| Formula | Case | Theory | Remark | Result |
|---|---|---|---|---|
| H₂ on Ru(0001) precovered with 1.3 ethylbenzene molecules per nm² | 1.59 nm² cell, PhEt: ethylbenzene | rev-vdW-DF2 | - | net charge of the adsorbed species by Bader analysis -0.08 e; adsorption-induced work function change -0.08 eV; ω_max of the adsorbate (harmonic) 2123 cm-1 |
| BH₂ on F-precovered Ir(111) (13.6 F/nm²) | 1.03 nm² cell | rev-vdW-DF2 | - | net charge of the adsorbed species by Bader analysis 0.45 e; adsorption-induced work function change -0.44 eV; ω_max of the adsorbate (harmonic) 2612 cm-1 |
| MgCp2 adsorbed on TiN(111), with a full layer of NH in the places of the next N | coverage 1.08 per nm², intact | r2SCAN+rVV10 | an idealized termination | net charge of the adsorbed species by Bader partitioning -0.01 e; work function change upon adsorption 0.08 eV |
| Sn(NMe2)4 adsorbed on chlorinated monoclinic HfO2(-111), with 2.3 terminal Cl and 6.9 bridging Cl per nm² | coverage 0.76 per nm², intact | r2SCAN+rVV10 | - | net charge of the adsorbed species by Bader partitioning 0.04 e; adsorption-induced vacuum level shift -0.28 eV |
| CH₃C(O)CC(CH₂)O adsorbed on the Mo (110) facet | - | rev-vdW-DF2 | - | net charge of the adsorbed species by Bader analysis -1.86 e; work-function difference between the surface with and without the adsorbate, one adsorbate per 1.12 nm² -0.49 eV; ω_max of the adsorbate (harmonic) 3127 cm-1 |
| SiH₃ on Si-terminated tetragonal MoSi₂(112) in the presence of preadsorbed oxygen (7.3 × 10¹⁴ atoms/cm²) | 1.24 nm² cell | rev-vdW-DF2 | the surface itself rearranges; the layer rearranges into a lower form than its reference; the layer has a lower arrangement that the search missed; may include a further rebuilding of the surface | net charge of the adsorbed species by Bader analysis 0.11 e; adsorption-induced work function change -0.01 eV; ω_max of the adsorbate (harmonic) 2164 cm-1 |
| Rh(cyclo[CH2CH2CHCHCH2CHCHCH])Cp adsorbed on Rh(111) | - | rev-vdW-DF2 | a bond is so stretched that an adsorbate may be little more than its pieces | net charge of the adsorbed species by Bader analysis -0.12 e; work-function difference between the surface with and without the adsorbate, one adsorbate per 1.57 nm² -1.21 eV; ω_max of the adsorbate (harmonic) 3079 cm-1 |
| AlMe2Cl adsorbed on AlN(10-10), with one NH2 on each top Al and one H on each top N | coverage 1.08 per nm², intact | r2SCAN+rVV10 | - | net charge of the adsorbed species by Bader partitioning 0.00 e; adsorption-induced vacuum level shift 1.01 eV |
| CF₂ on unpassivated, bare W(110) | coverage 0.88 per nm², intact | r2SCAN+rVV10 | at best metastable, as a reacted form is lower in r2SCAN+rVV10 | net charge of the adsorbed species by Bader partitioning -0.93 e; work function change upon adsorption -0.02 eV |
| SO₂Cl₂ adsorbed on α-cristobalite SiO₂(101) with 4.9 × 10¹⁴ single silanols per cm² | coverage 0.61 per nm², intact | r2SCAN+rVV10 | - | net charge of the adsorbed species by Bader partitioning 0.01 e; adsorption-induced vacuum level shift 0.08 eV |
| RuCp2 adsorbed on amorphous Si2N2O with 1.7 NH2, 3.4 OH and 3.4 NH per nm² | coverage 0.85 per nm², intact | r2SCAN+rVV10 | one small patch, and a learned potential made the glass; the surface is metastable, as it has a lower form | net charge of the adsorbed species by Bader partitioning 0.05 e; adsorption-induced vacuum level shift -0.43 eV |
| tBuCOOH adsorbed on bare Cu(111) | coverage 1.14 per nm², intact | r2SCAN+rVV10 | - | net charge of the adsorbed species by Bader partitioning -0.04 e; work function change upon adsorption -1.04 eV |
| adsorption structure of AlCl₃ on bare, non-hydroxylated α-Al₂O₃(11̄02) | coverage 0.82 per nm², intact | r2SCAN+rVV10 | - | net charge of the adsorbed species by Bader partitioning 0.01 e; adsorption-induced vacuum level shift 0.64 eV |
| AlI₄ on Al-terminated gamma-TiAl(110) | - | rev-vdW-DF2 | - | net charge of the adsorbed species by Bader analysis -1.94 e; work-function difference between the surface with and without the adsorbate, one adsorbate per 1.37 nm² 0.04 eV; ω_max of the adsorbate (harmonic) 297 cm-1 |
| SiCl4 adsorbed on Si(100)-(2×1), with one Br on each dimer atom | coverage 0.85 per nm², intact | r2SCAN+rVV10 | - | net charge of the adsorbed species by Bader partitioning -0.01 e; adsorption-induced vacuum level shift 0.00 eV |